DFT results

Aluminum at the antimony position (AlSb) (6-fold site) in Sb4Te3 (R-3m) (1/16 substitution) was studied in r2SCAN, where its unit-cell parameter a equals 4.279 Å, its lattice parameter c equals 43.60 Å, its ⟨d⟩ from the doped site to its 6 NNs equals 2.878 Å and its change in average atomic volume equals -0.851 %.

MoPt2(110) surface (Immm) (film thickness 13.5 Å) was studied in HSE06 (remark: doubtful: it includes the strain energy of another functional's geometry), where its surface formation energy equals 2.1 J m-2.

Within r2SCAN, CoAsO4(110) surface (Imma) (film thickness 4.0 Å) is found to have a surface formation energy of 0.7 J m-2.

In substituting for Ag in CsCl-type LaAg (Pm-3m) (1 in 16) was studied in AM05, where its electronic DOS in a window of about ±0.4 eV centered on the Fermi energy equals 1.121 states/eV per atom.

Ag2Ga2Te3Se (Fmm2) was studied in HSE06 (remark: doubtful), where its computed E_gap equals 0.5 eV.

Within r2SCAN, MgY2Rh (P4/mmm) is found to have an electronic DOS in a window of about ±0.4 eV centered on the Fermi energy of 0.699 states/eV per atom.

Within TM, sodium at the lithium position (NaLi) in a sheet of Li2PdI6 (1/8 substitution) is found to have a CBM depth below vacuum of 5.3 eV.

Within r2SCAN+D3(BJ), Ga substituting for Sn (site 3 of 3) in NbSn3S7Se (P3m1) (1 in 9) is found to have an electronic DOS in a window of about ±0.4 eV centered on the Fermi energy of 0.375 states/eV per atom.

A (001) film of Ta4Au (about 11 Å thick ({110} on the underlying cubic axes), with Mo for the outermost Ta) was studied in mBEEF, where its computed E_gap equals 0.0 eV.

Hf3Zr5N8 (P3m1) was studied in HSE06, where its formation enthalpy equals -1.8 eV/atom.

HfCrSi(010) surface (Pnma) (film thickness 6.8 Å) was studied in r2SCAN, where its surface formation energy equals 2.6 J m-2.

Within HISS, CsGaBiH(11-20) surface (P3m1) (film thickness 11.3 Å) is found to have a computed E_gap of 1.8 eV.

Within r2SCAN, Y6In2NO (Fm-3m) is found to have a formation enthalpy of -1.4 eV/atom.

VNi (P4/nmm) was studied in r2SCAN+rVV10, where its electronic DOS in a window of about ±0.4 eV centered on the Fermi energy equals 0.852 states/eV per atom.

Ag5F4Br (I4/m) was studied in HSE06, where its computed minimum direct energy gap equals 1.992 eV.

InGaZnO4 (R3m) was studied in r2SCAN, where its unit-cell parameter a equals 3.320 Å and its lattice parameter c equals 25.81 Å.